DFT (r2SCAN) predicts that K2TiOS2 in C2/c has a K 3p orbital occupancy per atom of 6.0, a K 3p-band center vs. VBM (occupied states) of -13.12 eV, a Ti 3d orbital occupancy per atom of 2.4, a Ti 3d-band center vs. VBM (occupied states) of -2.82 eV, an O 2p orbital occupancy per atom of 4.8 and an O 2p-band center vs. VBM (occupied states) of -3.20 eV.

DFT (r2SCAN) gives La2Ir2Ga3 in C2/m a La 5d orbital occupancy per atom of 2.1, a band center ε_5d − E_F of occupied La states of -2.66 eV, a La 4f orbital occupancy per atom of 0.2, a band center ε_4f − E_F of occupied La states of -1.85 eV, an Ir 5d orbital occupancy per atom of 8.0 and a band center ε_5d − E_F of occupied Ir states of -2.79 eV.

DFT (r2SCAN) gives BaRu2Ge2 in I4/mmm a Ge 4p orbital occupancy per atom of 2.9 and a band center ε_4p − E_F of occupied Ge states of -2.96 eV.

DFT (r2SCAN) gives ScPt6Ga in P4/mmm a Sc 3d orbital occupancy per atom of 1.9, a band center ε_3d − E_F of occupied Sc states of -3.16 eV, a Pt 5d orbital occupancy per atom of 8.9, a band center ε_5d − E_F of occupied Pt states of -3.45 eV, a Ga 4s orbital occupancy per atom of 1.3 and a band center ε_4s − E_F of occupied Ga states of -6.80 eV.

DFT (r2SCAN) predicts that Y5AgS4 in C2/m has an Ag 4d orbital occupancy per atom of 9.7, a band center ε_4d − E_F of occupied Ag states of -5.62 eV, an Y 4d orbital occupancy per atom of 2.2, a S 3p orbital occupancy per atom of 4.6 and a band center ε_3p − E_F of occupied S states of -5.29 eV.

DFT (r2SCAN) gives Ag2GeSiS4 in Pmn2_1 a S 3p orbital occupancy per atom of 4.7 and a S 3p-band center vs. VBM (occupied states) of -3.21 eV.

DFT (r2SCAN) gives La2Ni4BiSb3 in P-4m2 a Bi 6s orbital occupancy per atom of 1.7, a band center ε_6s − E_F of occupied Bi states of -11.54 eV, a Bi 6p orbital occupancy per atom of 3.3, a band center ε_6p − E_F of occupied Bi states of -3.85 eV, a Sb 5s orbital occupancy per atom of 1.6 and a band center ε_5s − E_F of occupied Sb states of -10.04 eV.

DFT (r2SCAN) gives U6Fe16Si7C in Fm-3m a U 6d orbital occupancy per atom of 3.3, a U 5f orbital occupancy per atom of 2.8, a band center ε_5f − E_F of occupied U states of -0.98 eV, a Fe 3d orbital occupancy per atom of 6.7, a band center ε_3d − E_F of occupied Fe states of -2.62 eV and a Si 3p orbital occupancy per atom of 3.0.